DFT results

compound, space group, system, theory, remark, result
lanthanum lutetium oxide, P2_1/m, "(001) in-plane biaxial strain of +2%, no out-of-plane cell relaxation", MACE-MPA-0 (machine-learned potential), -, energy difference ΔE with respect to the unstrained lattice 8.290 meV per atom; ⟨σ_∥⟩ (tension positive) 4.281 GPa
GaInAsSb, Pmm2, "(001) biaxial strain, ε = +2.4%", PBE+D3, -, energy difference ΔE with respect to the unstrained lattice 6.883 meV per atom; ⟨σ_∥⟩ (tension positive) 1.602 GPa
Mo3Si5C8, P3m1, "(10-10) in-plane biaxial strain of +2%, no out-of-plane cell relaxation", PET-OMAD-S (machine-learned potential), -, energy difference ΔE with respect to the unstrained lattice 14.09 meV per atom; ⟨σ_∥⟩ (tension positive) 9.721 GPa
Ba10N5ClBr4, R-3m, +1.5% uniaxial strain along [11-20], PET-OMAD-S (machine-learned potential), -, energy difference ΔE with respect to the unstrained lattice 0.776 meV per atom; uniaxial tensile stress (negative in compression) 0.585 GPa
Ga4InSb5, R3m, -1.5% [0001] uniaxial strain, DFT-PBEsol, -, energy difference ΔE with respect to the unstrained lattice 1.759 meV per atom; uniaxial tensile stress (negative in compression) -1.163 GPa
rutile-type nickelous fluoride, -, "(001) biaxial strain, ε = -1.2%", PET-OMat-S (machine-learned potential), -, energy difference ΔE with respect to the unstrained lattice 1.815 meV per atom; ⟨σ_∥⟩ (tension positive) -2.127 GPa
G-phase Al16Co7Zr6, -, -1% [001] uniaxial strain, PET-MAD-S 1.6 (machine-learned potential), -, energy difference ΔE with respect to the unstrained lattice 0.659 meV per atom; uniaxial tensile stress (negative in compression) -1.457 GPa
AlIn5P6, P-4m2, "uniaxial ε_[001] = +2.4%, ε_⊥ = 0", GFN1-xTB (tight binding), -, energy difference ΔE with respect to the unstrained lattice 4.019 meV per atom; uniaxial tensile stress (negative in compression) 2.074 GPa
Al6SiGe, P-6m2, +3% [1-100] uniaxial strain, PET-OMAD-S (machine-learned potential), -, energy difference ΔE with respect to the unstrained lattice 2.333 meV per atom; uniaxial tensile stress (negative in compression) 1.565 GPa
Co3NiSi8, Cmmm, +1% uniaxial strain along [100], GFN1-xTB (tight binding), -, energy difference ΔE with respect to the unstrained lattice 0.386 meV per atom; uniaxial tensile stress (negative in compression) 1.236 GPa
PdPt3Si4, Pm, "(010) biaxial strain, ε = -2%", MACE-MPA-0 (machine-learned potential), -, energy difference ΔE with respect to the unstrained lattice 8.631 meV per atom; ⟨σ_∥⟩ (tension positive) -4.593 GPa
PtRu, P4/mmm, "(001) biaxial strain, ε = +0.8%", PET-OMAD-S (machine-learned potential), -, energy difference ΔE with respect to the unstrained lattice 2.644 meV per atom; ⟨σ_∥⟩ (tension positive) 3.695 GPa
hexagonal FeTe, P63/mmc, -0.5% uniaxial strain along [0001], MACE-MPA-0 (machine-learned potential), -, energy difference ΔE with respect to the unstrained lattice 0.157 meV per atom; uniaxial tensile stress (negative in compression) -0.538 GPa
lithium nitridoferrate(III), Ibam, -1% [010] uniaxial strain, PET-OMat-S (machine-learned potential), -, energy difference ΔE with respect to the unstrained lattice 0.611 meV per atom; uniaxial tensile stress (negative in compression) -2.154 GPa
HfSnO4, Cmmm, -0.8% biaxial strain in the (100) plane, PET-OMat-S (machine-learned potential), -, energy difference ΔE with respect to the unstrained lattice 2.589 meV per atom; ⟨σ_∥⟩ (tension positive) -4.158 GPa
Zr2GeSiO8, I-4, "uniaxial ε_[100] = -3%, ε_⊥ = 0", DFT (LDA), doubtful, energy difference ΔE with respect to the unstrained lattice 13.31 meV per atom
Ni6GeSi, P4/mmm, "(001) in-plane biaxial strain of -3.6%, no out-of-plane cell relaxation", PET-OMat-S (machine-learned potential), -, energy difference ΔE with respect to the unstrained lattice 45.08 meV per atom; ⟨σ_∥⟩ (tension positive) -19.84 GPa
Zr2Hf2CN3, R-3m, "(0001) in-plane biaxial strain of +3%, no out-of-plane cell relaxation", PET-OMat-S (machine-learned potential), -, energy difference ΔE with respect to the unstrained lattice 36.16 meV per atom; ⟨σ_∥⟩ (tension positive) 15.06 GPa
AuHf2, I4/mmm, -1.5% [100] uniaxial strain, PET-OMat-S (machine-learned potential), -, energy difference ΔE with respect to the unstrained lattice 1.864 meV per atom; uniaxial tensile stress (negative in compression) -1.948 GPa
tungsten(IV) sulfide, -, "atomically thin sheet, in-plane ε_xx = ε_yy = -2%", GFN1-xTB (tight binding), -, "energy difference ΔE with respect to the unstrained lattice 10.79 meV per atom; average in-plane stress σ_2D (+ tensile, − compressive) -3.031 N/m"
Ge3Sn, P-3m1, "(0001) biaxial strain, ε = -1.6%", DFT-PBE, -, energy difference ΔE with respect to the unstrained lattice 5.996 meV per atom; ⟨σ_∥⟩ (tension positive) -2.198 GPa
Mo3WN4, C2/m, "+2.25% shear, axes [100] and [010]", PET-OMAD-S (machine-learned potential), -, energy difference ΔE with respect to the unstrained lattice 3.947 meV per atom; shear stress σ_s 6.128 GPa
AlTa3C2 MAX phase, -, "(0001) biaxial strain, ε = -1.5%", PET-OMAD-S (machine-learned potential), -, energy difference ΔE with respect to the unstrained lattice 6.973 meV per atom; ⟨σ_∥⟩ (tension positive) -5.986 GPa
AlInO3, R3c, "(0001) in-plane biaxial strain of +2.25%, no out-of-plane cell relaxation", DFT-PBEsol, -, energy difference ΔE with respect to the unstrained lattice 15.51 meV per atom; ⟨σ_∥⟩ (tension positive) 10.76 GPa